| Crystal | Symmetry | Theory | Density of states N(E) averaged over approximately E<sub>F</sub> ± 0.4 eV [states/eV per atom] | G<sub>VRH</sub> [GPa] | VRH-averaged elastic modulus E [GPa] | ν (Hill average) |
|---|---|---|---|---|---|---|
| Ge<sub>4</sub>S<sub>5</sub>Se<sub>3</sub> | #6 | rVV10 | 0.239 | 19.40 | 49.97 | 0.288 |